{"formula": "clean (-111) surface of monoclinic HfO2", "case": "ordered monolayer of the sulfonic acid C4H10O3S (R-SO3H → RSO3* + H*, R = butyl, H* on a surface anion), 4.58 molecules per nm², 2 per cell", "xc": "rev-vdW-DF2", "remark": "not checked against measurements", "average reaction energy per adsorbate (uncoated surface and gas as reference, negative = favourable) [eV]": -2.59, "reaction energy per unit area relative to the uncoated surface and gas-phase molecules (negative = favorable) [eV/nm²]": -11.9}
{"formula": "bare Cu(111)", "case": "ordered monolayer of the phosphonic acid C11H25O3P (R-PO(OH)2 → RPO3H* + ½ H2, R = undecyl), 3.64 molecules per nm², 1 per cell", "xc": "optB88-vdW on rev-vdW-DF2 geometries", "remark": "not checked against measurements", "average reaction energy per adsorbate (uncoated surface and gas as reference, negative = favourable) [eV]": -2.63}